| Compound | Space group | Theory | Result |
|---|---|---|---|
| GaCa3P3 | Cmce, No. 64 | r²SCAN shifted to the HSE06 gap | refractive index at 589 nm (along a) 3.40; refractive index at 589 nm (along b) 3.18; refractive index at 589 nm (along c) 3.26 |
| Bi3KO4Br2 | Amm2, No. 38 | r²SCAN shifted to the HSE06 gap | refractive index at 589 nm (along a) 2.32; refractive index at 589 nm (along b) 2.33; refractive index at 589 nm (along c) 2.16 |
| PdSeF6 | R-3, No. 148 | r²SCAN shifted to the HSE06 gap | refractive index at 589 nm (across c) 2.02; refractive index at 589 nm (along c) 2.08 |
| CuRbCsAs | P21/m, No. 11 | r²SCAN+rVV10 shifted to the HSE06 gap | refractive index at 589 nm (at 26° from a) 2.57; refractive index at 589 nm (at 46° from c) 2.90; refractive index at 589 nm (along b) 3.26 |
| C2H3KN10O3 | P21/c | r²SCAN+rVV10 shifted to the HSE06 gap | refractive index at 589 nm (at 39° from c) 1.44; refractive index at 589 nm (at 32° from a) 1.91; refractive index at 589 nm (along b) 1.98 |
| CeLiCsCl5 | C2/c, No. 15 | r²SCAN+U shifted to the HSE06 gap | refractive index at 589 nm (at 13° from c) 1.54; refractive index at 589 nm (at 35° from a) 1.56; refractive index at 589 nm (along b) 1.57 |
| AgCuFe2O4 | P-6m2 | r²SCAN+U shifted to the HSE06 gap | refractive index at 589 nm (across c) 3.18; refractive index at 589 nm (along c) 3.00 |
| NpLi2Cs2Te4 | C2/m, No. 12 | r²SCAN+rVV10 shifted to the HSE06 gap | refractive index at 589 nm (at 7° from a) 2.24; refractive index at 589 nm (at 40° from b) 2.50; refractive index at 589 nm (at 41° from c) 2.63 |